Computed values

[DD-PBE0 on HSE06 geometries] ferroelectric orthorhombic HfO2, strontium–tantalum complex (Sr_Hf–Ta_Hf), charge -2, spin 1/2, about C1 symmetry, nucleus: Ta with 7 O at 1.90 to 2.30 Å, part of the defect and with the most spin (remark: transition-metal guests' couplings missed their lab check; much of the isotropic part may be the PAW potential's error; the PAW potential made test molecules' isotropic parts too large; the electron may be partly the host's own; the orbital term is left out, and may be large; the isotropic part lacks core polarization): ¹⁸¹Ta isotropic hyperfine constant a = -558 MHz
[r²SCAN ΔSCF] Ga2O3 (amorphous), O atom (neighbours Ga at 1.78 Å (which has 4 O), Ga at 1.83 Å (5 O)), pristine, quenched model 7 (remark: not checked against measurements; a learned potential made the glass): EB(O 1s) − ⟨EB(O 1s, defect-free film)⟩ = -0.39 eV
[rev-vdW-DF2] reaction Rh(acac)(cod)* → Rh(CH3C(O)CHC(CH2)O)(cod)* + H* on Rh(211) precovered with 5.6 Al per nm², 1.78 nm² cell, acac: acetylacetonate, cod: 1,5-cyclooctadiene (remark: this method missed its lab check on clean surfaces' barriers): apparent activation energy relative to the gas-phase reactant = -2.68 eV
[optB88-vdW//rev-vdW-DF2] Si2Cl6* → SiCl2SiCl3* + Cl* on Si-terminated PtSi(011) (b < a < c) with 15.8 Si nm⁻² preadsorbed, 1.58 nm² surface supercell (remark: the same calculation in rev-vdW-DF2 missed its lab check on clean surfaces' barriers; the search may have missed a lower arrangement of the layer; DFT didn't follow the whole path; it binds differently on the clean surface): coverage-induced shift of the transition-state energy from its clean-surface value, both relative to the gas phase = -0.05 eV
[r²SCAN+rVV10] hydroxylated α-cristobalite SiO2(101) (single silanols, 4.9 OH/nm²), reaction O-BCl2* + H2O2 → O-BCl(OOH)* + HCl (co-reactant's ligand exchange; following O-H* + BCl3 → O-BCl2* + HCl; the grafted B is bonded to one O of the surface), 1.63 nm² surface cell: transition-state ν_imag (lower bound) = 224 cm⁻¹
[harmonic transition-state theory on r²SCAN+rVV10//rev-vdW-DF2] surface reaction AlI3(ads) → AlI2(ads) + I(ads) on Al/Ir-terminated IrAl(110) with 15.6 Ir adatoms per nm², 1.02 nm² surface supercell (remark: the same calculation in rev-vdW-DF2 missed its lab check on clean surfaces' barriers; a bond is so stretched that an adsorbate may be little more than its pieces; an adsorbed state may be short-lived; it may split as it lands; may be too fast, as any rise to the separated fragments isn't counted): log10 of the forward rate coefficient in s⁻¹ at 200 °C = 8.8, log10 of the forward rate coefficient in s⁻¹ at 300 °C = 9.4, log10 of the forward rate coefficient in s⁻¹ at 400 °C = 9.9
[r²SCAN] an extra C atom in amorphous Ru37Ta37N26, in one cell, at the highest saddle of the easiest endless path, with nearby atoms Ru 1.86, Ru 1.87, Ta 2.10, Ru 2.18 Å away (remark: a learned potential made the glass): net Bader charge of the carbon atom = -0.97 e, approximate partial volume of C = 9.7 Å^3, largest shift in a host atom's position (one ruthenium atom) = 0.46 Å
[HSE] wurtzite GaN, beryllium–calcium complex (Be_Ga–Ca_Ga), N↑ − N↓ equivalent to 0 μB at q = 0 and 1 μB at q = -1: (0/-1) acceptor level above the valence band = 0.84 eV, (0/-1) acceptor level below the conduction band = 2.38 eV
[rev-vdW-DF2 + harmonic transition-state theory] boron in-diffusion at Cu(110), boron coverage 1.8 nm⁻², from the most favorable site on the surface to the most favorable one at most 2.15 Å beneath it (remark: not checked against measurements; the saddle leads to a state with a displaced host atom): lg(k/s⁻¹) at 200 °C = 10.4, lg(k/s⁻¹) at 300 °C = 10.8, lg(k/s⁻¹) at 400 °C = 11.1
[ωB97M-V/C-PCM//B3LYP-D4] In–As bond cleavage in InCl2(H2O)-AsH2 (a cluster model of InAs) by HF in aqueous solution, pathway other than the lowest located, new ligand first coordinates at the metal center, 3 additional waters treated explicitly, 1 molar etchant (remark: this method missed its lab check; the vibrations don't confirm a saddle; the metal has fewer neighbors than in many solids, so may react far more easily than its film; the metal may hold too few waters; ωB97M-V's barriers on metals are below measured ones): Δ‡G at 25 °C (greatest increase from the reactants or any preceding local minimum) = 86.4 kJ mol⁻¹
[r²SCAN+rVV10] initially bare InP(110), after adsorbing 2.7 Cl per nm², 1.47 nm² cell (remark: a rebuilt layer, which a real surface needn't reach; this method missed its lab check on level shifts): VBM of the upper half of the slab vs. vacuum = -6.28 eV, vacuum-referenced CBM projected on the upper half of the slab = -4.90 eV
[GGA-PBEsol] hafnon (HfSiO4), diffusion of interstitial antimony, path: the lowest for long-range travel along one line, charge -1 (remark: a rival form or path lies close; not checked against measurements): ΔP_min, lowest principal value of the transition-state elastic dipole tensor less the orientational average of the ground-state one (P > 0 for expansion) = -7.5 eV, middle principal value of the elastic dipole difference between the transition state and the orientational average of the ground state, positive for expansion = -0.3 eV, largest principal value of the saddle-point elastic dipole tensor relative to the orientationally averaged ground-state dipole tensor (positive for lattice expansion) = 7.5 eV